DFT results

When F₇LaNi in P2₁ is calculated with r2SCAN, the reaction energy for F₂ evolution is 1.11 eV per molecule and the first-stage gravimetric F₂ release capacity is 5.7 %.
We ran r2SCAN on AlLa₂O₆Sc in R-3 and found that its volume is 12 Å3/atom.
When F₅RbTl₄ in I4/m is calculated with r2SCAN+rVV10, the theoretical VBM–CBM gap is 3.0 eV.
When Cl₄MnNa₂ in Pbam is calculated with r2SCAN+U, the theoretical VBM–CBM gap is 4.4 eV.
We ran PBE on Mn3Sb in I4/mmm and found that its magnetization M is 0.3 μB/atom.
When AsCuMg in P6₃mc is calculated with r2SCAN, the magnetization M is 0.0 μB/atom.
When Ca₂Fe₄K₂O₉ in P4/mmm is calculated with r2SCAN, the mass per unit volume is 4.04 g/cc, the E_hull (compound itself excluded from the hull) is 91 meV per atom and the cohesive energy of the solid is 4.98 eV per atom.
We ran r2SCAN on Hf₂IrOs in Fm-3m (non-spin-polarized) and found that its volume is 17 Å3/atom.
When AlCNa in P4/nmm is calculated with r2SCAN, the E_f is 0.1 eV per atom.
We ran optB86b-vdW on BiPd₄Te₇ in P3m1 and found that its volume is 25 Å3/atom.
When CrMnSe₂ in C2/m is calculated with r2SCAN, the mass per unit volume is 5.55 g/cc and the cohesive energy of the solid is 3.73 eV per atom.
When NaCa2GdS4 in I4/mmm is calculated with r2SCAN, the magnetization M is 0.0 μB/atom.